Calculated properties

PET-OMAD-S (machine-learned potential) gives the (110) surface of TaWMo2 (Fm-3m) (4.5 Å film) a surface energy γ of 3.00 J m-2.

DFT (LDA) predicts that the (100) surface of Sc5AlN6 (C2/m) (6.7 Å film) (remark: doubtful: it includes the strain energy of another functional's geometry) has a surface energy γ of 1.44 J m-2.

DFT (PBE) gives the (110) surface plane of NbP (I4_1md) (5.9 Å film) a surface energy γ of 2.15 J m-2.

DFT (PBEsol) gives the (001) surface plane of FeB-type SiTi (4.9 Å film) (remark: doubtful: it includes the strain energy of another functional's geometry) a surface energy γ of 2.65 J m-2.

PET-OMat-S (machine-learned potential) predicts that the (0001) surface of rhombohedral Sb (R-3m) (3.7 Å film) has a surface energy γ of 0.16 J m-2.

PET-MAD-S 1.6 (machine-learned potential) gives the (110) surface of B2 ScCd (Pm-3m) (9.9 Å film) a surface energy γ of 1.24 J m-2.

MACE-MPA-0 (machine-learned potential) predicts that the (100) surface plane of GeNiPd (P4/nmm) (5.5 Å film) has a surface energy γ of 1.39 J m-2.

DFT (PBEsol) gives the (11-20) surface plane of La2LuO6Y (P3m1) (7.6 Å film) (remark: doubtful: it includes the strain energy of another functional's geometry) a surface energy γ of 1.12 J m-2.

DFT (PBE) gives the (110) surface plane of Al2CuNi (P4/mmm) (4.1 Å film) a surface energy γ of 1.27 J m-2.

DFT (r2SCAN) predicts that the (110) surface plane of bcc Ta (13.9 Å film) (remark: doubtful: it includes the strain energy of another functional's geometry) has a surface energy γ of 2.53 J m-2. As measured, Ta (Im-3m) has a mean surface energy of 2.5 J/m² (at the melting point).

MACE-MPA-0 (machine-learned potential) predicts that the (11-20) surface of AgAlO2 (P63/mmc) (4.3 Å film) has a surface energy γ of 1.19 J m-2.

DFT (r2SCAN) predicts that the (100) surface plane of O4SbV (I-4m2) (3.9 Å film) has a surface energy γ of 0.03 J m-2.